First-principles data

Compound	Space group	System	Theory	Remark	net spin moment [Bohr magnetons per atom]	measured
tetragonal Na2FeZnAs2 (sodium iron zinc arsenide)	P-4m2, tetragonal	-	DFT-PBEsol	not the ground state	0.50	-
orthorhombic HfTiV2O8 (hafnium titanium vanadium oxide)	C222, orthorhombic	-	PW91	-	0.16	-
nickel	-	-	DFT-PBEsol	-	0.63	saturation moment per atom = 0.6 μB (bulk value)
tetragonal MgZnNi4O8 (magnesium zinc nickel oxide)	I-4, tetragonal	-	DFT-PBEsol	-	0.28	-
rhombohedral intermetallic RhCo (11-20)	R-3m, rhombohedral	thickness t = 3.9 Å	DFT-PBE	-	1.27	-
orthorhombic intermetallic CoFe (100)	Cmmm, orthorhombic	thickness t = 8.3 Å	DFT-PBE	-	2.21	-
hexagonal manganese bismuthide (10-10)	P63/mmc, hexagonal	thickness t = 7.5 Å	DFT-PBE	-	1.83	-
Heusler MnNi2Si (110)	-	thickness t = 8.1 Å	DFT-PBE	-	1.02	-